Computed values

When Ba$_3$B$_2$Ti$_3$O$_{12}$ [P-62m] (+0.8% (0001) biaxial strain) is calculated with r2SCAN, the lowest optical-branch frequency at the BZ center (negative for an imaginary mode) is -111.9 cm⁻¹, the average electronic part of the relative permittivity is 4.565, the mean long-wavelength refractive index is 2.136 and the linear birefringence (e-ray index minus o-ray index) is 0.173.
When ScTaO4 [I-4m2] is calculated with MACE-MPA-0 (machine-learned potential), the lowest optical-branch frequency at the BZ center (negative for an imaginary mode) is 93.34 cm⁻¹.